Formula & Case & Theory & Remark & Result \\
\hline
β-Si3N4(0001) with 6.0 OH and 6.0 NH per nm² & HfI4 adsorbed, 1.50 nm² cell & transition-state theory on optB88-vdW//r2SCAN+rVV10 & not checked against measurements; includes a surface proton's move; the slab has a lower form & Arrhenius parameter Ea of molecular desorption at 250 °C 1.46 eV; common logarithm of k_des in s⁻¹ for the molecularly adsorbed species leaving intact at 150 °C 0.9; common logarithm of k_des in s⁻¹ for the molecularly adsorbed species leaving intact at 250 °C 4.3; common logarithm of k_des in s⁻¹ for the molecularly adsorbed species leaving intact at 350 °C 6.5; common logarithm of k_des in s⁻¹ for the molecularly adsorbed species leaving intact at 450 °C 8.1 \\
methylated amorphous SiO2 (a model of SiOCH), with 2.8 Si-CH3 and 1.4 OH per nm² & HfI4 adsorbed, 1.45 nm² cell & transition-state theory on r2SCAN+rVV10 & not checked against measurements; one patch of a glass that a learned potential made; the slab may have a lower form & Arrhenius parameter Ea of molecular desorption at 250 °C 0.81 eV; log10 of the prefactor of molecular desorption in s⁻¹ at 250 °C 17.8; common logarithm of k_des in s⁻¹ for the molecularly adsorbed species leaving intact at 150 °C 8.1; common logarithm of k_des in s⁻¹ for the molecularly adsorbed species leaving intact at 250 °C 10.0; common logarithm of k_des in s⁻¹ for the molecularly adsorbed species leaving intact at 350 °C 11.2; common logarithm of k_des in s⁻¹ for the molecularly adsorbed species leaving intact at 450 °C 12.1 \\
bare Ru(0001) & (cyclopentadienyl)tris(dimethylamido)hafnium adsorbed on a full inhibitor layer of trimethylamine (bound by NMe3 → C3H8N* + ½ H2; 3.2 per nm²), 1.57 nm² cell & transition-state theory on optB88-vdW//r2SCAN+rVV10 & not checked against measurements; with estimated vibrations & Arrhenius parameter Ea of molecular desorption at 250 °C 0.87 eV; common logarithm of k_des in s⁻¹ for the molecularly adsorbed species leaving intact at 150 °C 8.7; common logarithm of k_des in s⁻¹ for the molecularly adsorbed species leaving intact at 250 °C 10.7; common logarithm of k_des in s⁻¹ for the molecularly adsorbed species leaving intact at 350 °C 12.0 \\